First-principles data

Within r2SCAN+rVV10, Ba11Bi10 (space group I4/mmm) is found to have a states at the Fermi level per eV per atom of its element (Ba 5d) of 0.093, a states at the Fermi level per eV per atom of its element (Bi 6s) of 0.012 and a states at the Fermi level per eV per atom of its element (Bi 6p) of 0.28.

Br8Ge2MnTl (space group P-1) was studied in r2SCAN+U+rVV10, where its hole mass within layers equals 1.0 m_e, its hole density of states mass equals 1.0 m_e, its effective density of valence states at 300 K equals 2.7e+19 per cm³, its distance to the next valence band of its spin equals 0.24 eV and its distance to the valence top of the other spin equals 0.11 eV.

Within r2SCAN meta-GGA, As3Mn4Rh2 (space group Amm2) is found to have an electrons per atom (filled shells, As 4p) of 4.0 and a band centre from the Fermi level (filled shells, As 4p) of -4.72 eV.

Cr4GaC2As (space group P-6m2) was studied in r2SCAN meta-GGA, where its interband ε2 (3 eV) equals 16 and its interband ε2 (5 eV) equals 12.

W2AlSi (space group P4mm) was studied in r2SCAN meta-GGA, where its plasma frequency equals 3.88 eV, its rms Fermi velocity equals 5.62 ×10⁵ m/s, its resistivity times mean free path equals 19.6 ×10⁻¹⁶ Ω m², its lowest plasma frequency equals 2.06 eV, its highest plasma frequency equals 4.52 eV and its resistivity times mean free path along best axis equals 14.7 ×10⁻¹⁶ Ω m².

Within r2SCAN+rVV10, CoRh2Te6 (space group C2/m) is found to have a field gradient Vzz (Co) of 1.84 ×10²¹ V/m², a field gradient's asymmetry (Co) of 0.37, a quadrupole coupling size (Co) of 18.7 MHz, a highest NQR line (Co) of 3.94 MHz, a field gradient Vzz (Rh) of 1.55 ×10²¹ V/m² and a field gradient's asymmetry (Rh) of 0.54.

Within r2SCAN meta-GGA, CaIn4La (space group F-43m) is found to have a nearest neighbours (In–In) of 3.06 Å, a nearest neighbours (Ca–In) of 3.59 Å and a nearest neighbours (La–In) of 3.59 Å.

Ag2S3Si (space group Cc) was studied in r2SCAN shifted to the HSE06 gap, where its refractive index at long wavelengths equals 2.45, its electronic permittivity equals 5.98, its refractive index at 589 nm equals 2.60, its birefringence at long wavelengths equals 0.064, its birefringence at 589 nm equals 0.071 and its onset of direct absorption at 1 per μm equals 2.76 eV.